Calculated properties

formula & system & method & remark & ΔE$_{TS}$ relative to a lone neutral dangling bond, H$_2$ gas and a hole at E$_v$ of Si [eV] & E$_{final}$ − [E(isolated DB⁰) + E(H$_2$, gas) + E(h⁺ at Si VBM)] [eV] \\
\hline
a Si dangling bond (backed by three Si) near the interface of SiO2 on Si(001) & 0.7 Å into the Si from interface 2, total charge +1, reaction: Si-H + H on an anion → bare Si + H2 & HSE & one path at one site in one model; an end point may not be fully relaxed; this method missed its lab check & 0.40 & 0.09 \\